Calculated properties

Task: estimate the DFT (r2SCAN) result for K2MoCl4 (space group P4/mmm).
Answer: largest atomic magnetic moment 0.75 μ_B, net magnetization 0.00 T and lowest energy among non-FM spin configurations, referenced to FM -126 meV per magnetic atom